First-principles data

rhombohedral YTaC2 in R-3m, #166, Zr-on-Ta substitution (Zr(Ta)), site fraction 1/7
functional: DFT-LDA
substitution energy: 0.20 eV

Pb3ZrTi2O9 in Pmm2, neutral O vacancy (site 5 of 6), 30-atom cell, from the pure elements
functional: DFT (PBE)
formation energy: 5.20 eV

monoclinic Ge3Bi2Te6 in Cm, #8, neutral Te vacancy (V(Te)) (site 2 of 6), 33-atom supercell
functional: optB88-vdW
electronic density of states near the Fermi level (within about 0.4 eV): 0.355 states/eV per atom

TaSiC2 in P63mc
functional: SevenNet-l3i5 (machine-learned potential)
average volume per atom: 12.4 Å^3/atom

hexagonal Rh3Al in P6_3/mmc, #194, Cd-on-Al substitution (Cd(Al)), site fraction 1/6
functional: DFT (PBEsol)
electronic density of states near the Fermi level (within about 0.4 eV): 1.030 states/eV per atom

trigonal SrBiSbO6 in P312, #149
functional: DFT (PBEsol)
electron effective mass: 0.43 m_e

orthorhombic BiSeCl in Pnma, #62, (001) facet, film thickness 11.7 Å
functional: DFT-LDA
computed minimum direct band gap: 1.605 eV

CeCu2Ge2 in I4/mmm, Si substituting for Ge, 1 in 10
functional: DFT (PBE)
lattice parameter a: 4.156 Å
c-axis length: 10.18 Å
mean distance between the dopant and its 5 nearest neighbours: 2.388 Å
relative change in mean atomic volume: -0.754 %

rhombohedral ScBiAl2O6 in R3, #146, Cd-on-Bi substitution (Cd(Bi)), site fraction 1/4
functional: r2SCAN meta-GGA
computed largest spacing between adjacent energy levels near the Fermi level: 3.872 eV
computed energy separation between the highest filled and lowest empty states: 0.000 eV

Ba2PbTiO6 in P4mm
functional: DFT (PBE)
lattice parameter a: 5.851 Å
c-axis length: 4.359 Å

rhombohedral ordered Hf0.5Ti0.5C in R-3m, #166, Ta-on-Ti substitution (Ta(Ti)), site fraction 1/7
functional: LAK
electronic density of states near the Fermi level (within about 0.4 eV): 0.130 states/eV per atom

tetragonal WMoGe2Si2 in P4mm, #99
functional: DFT (PBEsol)
remark: doubtful: it includes the strain energy of another functional's geometry
E_form: -0.30 eV/atom

monoclinic ordered AlAs0.5Sb0.5 in P2, #3, Sn-on-Al substitution (Sn(Al)) (site 2 of 2), site fraction 1/12
functional: DFT (PBEsol)
lattice parameter a: 5.993 Å
lattice parameter b: 5.978 Å
c-axis length: 9.322 Å
mean distance between the dopant and its 4 nearest neighbours: 2.763 Å
relative change in mean atomic volume: 1.929 %

MAX-phase Mo2GaC, N-on-C substitution (N(C)), with 12.5% nitrogen
functional: DFT (PBEsol)
electronic density of states near the Fermi level (within about 0.4 eV): 0.583 states/eV per atom

trigonal YScAlN3 in P3m1, #156, O-on-N substitution (O(N)) (next to 3 Al and 3 Sc), site fraction 1/12
functional: vdW-DF-cx
computed largest spacing between adjacent energy levels near the Fermi level: 0.351 eV
computed energy separation between the highest filled and lowest empty states: 0.000 eV

CuPt-ordered Ga2AsSb in R3m, neutral Sb vacancy, 28-atom cell, from the pure elements
functional: PET-OMAD-S (machine-learned potential)
formation energy: 2.06 eV

hexagonal YGa2 in P6/mmm, #191, (11-20) facet, film thickness 4.2 Å
functional: DFT (PBE)
surface energy: 1.15 J/m^2

δ′-NbN in P63/mmc, (10-10) surface, 10.2 Å film
functional: DFT (PBEsol)
average nearest-neighbour interatomic distance: 2.152 Å
geometric slab thickness excluding atomic radii: 9.015 Å
minimum atomic pair distance r_min: 2.117 Å

α-Ti, neutral interstitial O atom (O(i)), 36-atom supercell
functional: DFT (PBE)
electronic density of states near the Fermi level (within about 0.4 eV): 1.194 states/eV per atom

rhombohedral CdHgSTe in R3m, #160, (11-20) facet, film thickness 6.7 Å
functional: r2SCAN meta-GGA
E_vac − E_CBM: 4.33 eV

tetragonal PtNiGeSi in P4mm, #99
functional: PET-OMat-S (machine-learned potential)
G_Hill: 48.38 GPa
E_Hill: 130.9 GPa

rhombohedral Li4AgCl5 in R-3m, #166, Hg-on-Li substitution (Hg(Li)) (site 2 of 2), site fraction 1/12
functional: HSE06 hybrid DFT
computed largest spacing between adjacent energy levels near the Fermi level: 2.205 eV
computed energy separation between the highest filled and lowest empty states: 0.000 eV

Mn3Ge in Pm-3m, Si substituting for Ge, 25% Si
functional: DFT (PBEsol)
lattice parameter a: 3.580 Å
mean distance between the dopant and its 12 nearest neighbours: 2.514 Å
relative change in mean atomic volume: -1.139 %

rhombohedral Ti4NbAl2C3 in R3m, #160
functional: DFT (PBEsol)
electronic density of states near the Fermi level (within about 0.4 eV): 0.352 states/eV per atom